- Gd1 K1 S2 in R3̄m, (101̄4) surface: r²SCAN E_surf 0.44 J/m^2